{"formula": "Li₂SiS₃", "sg": "Cc, no. 9", "xc": "TASK", "calculated band gap Eg [eV]": 4.66}